First-principles data

Task: estimate the DFT-HSE06 result for hydrogen interstitial in a-InGaZnO4 (168-atom supercell, sample 5, E_F at the CBM, referenced to ½H2) (remark: a learned potential made the glass; not checked against measurements).
Answer: formation energy at the energetically preferred site for net charge -1, taking only the hydride form for the -1 state 0.47 eV

Q: What does DFT-HSE06 give for interstitial H in amorphous In-W oxide (In:W = 5:1) (165-atom sample no. 4, Fermi level at the conduction band minimum, against ½H2) (remark: a learned potential made the glass; not checked against measurements; includes a lasting rearrangement of the glass)?
A: The minimum E_form over sites (q = -1, hydroxyl next to 2 trapped electrons) is -0.62 eV.